{"formula": "Ta₃W₂Mo₃", "sg": "Immm", "case": "(010) surface plane, 6.7 Å slab", "xc": "PBEsol", "work function [eV]": 4.78}
{"formula": "MgRuIn₂", "sg": "Cmcm", "case": "(110) surface plane, 9.7 Å slab", "xc": "r2SCAN+rVV10", "work function [eV]": 3.73}
{"formula": "NiGe₄", "sg": "P4/nbm", "case": "(101) surface plane, 3.8 Å slab", "xc": "r2SCAN", "work function [eV]": 4.81}
{"formula": "YZn₃", "case": "(001)-oriented slab, ~10 Å thick, outermost Zn replaced by Hg", "xc": "PBEsol", "work function [eV]": 3.68}
{"formula": "AuSn₂Sb", "sg": "R3m", "case": "(112̄0) surface plane, 6.2 Å slab", "xc": "PBEsol+D3(BJ)", "work function [eV]": 4.22}
{"formula": "AgCu", "sg": "P4/nmm", "case": "(100) surface plane, 4.3 Å slab", "xc": "vdW-DF-C09", "work function [eV]": 4.13}
{"formula": "GaSn₂Sb", "sg": "I4̄2d", "case": "(110) surface plane, 11.2 Å slab", "xc": "PBEsol", "work function [eV]": 4.22}
{"formula": "Pt₄Ag", "sg": "R3̄m", "case": "(101̄1) surface plane, 7.2 Å slab", "xc": "vdW-DF-C09", "work function [eV]": 5.66}
{"formula": "PtAgCu₂", "sg": "P4/mmm", "case": "(110) surface plane, 7.9 Å slab", "xc": "EV93", "work function [eV]": 4.12}
{"formula": "Ta₂W₃", "case": "(001)-oriented slab, ~8 Å thick ({100} of the parent cubic lattice), outermost W replaced by Mo", "xc": "HSE12s", "work function [eV]": 3.70}
{"formula": "ordered Ba₀.₅Ca₀.₅", "sg": "P4/nmm", "case": "(100) surface plane, 14.0 Å slab", "xc": "HSE12s", "work function [eV]": 2.52}
{"formula": "rock-salt InAs", "sg": "Fm-3m", "case": "(001) surface, 11.3 Å film", "xc": "r2SCAN", "work function [eV]": 4.67, "observed": "InAs (zincblende, F-43m): work function = 4.55 eV"}
{"formula": "PrZnSbO", "sg": "P4/nmm", "case": "(101) surface plane, 7.5 Å slab", "xc": "PBEsol", "work function [eV]": 3.86}
{"formula": "Ni₃GeSe₄", "sg": "I4̄2m", "case": "(100) surface plane, 5.4 Å slab", "xc": "r2SCAN", "work function [eV]": 5.00}
{"formula": "OsAl2", "sg": "I4/mmm", "case": "(101) surface, 8.9 Å film", "xc": "PBEsol", "work function [eV]": 4.41}
{"formula": "MgTaIr₂", "sg": "P4/mmm", "case": "(110) surface plane, 6.3 Å slab", "xc": "vdW-DF3-opt1", "work function [eV]": 4.82}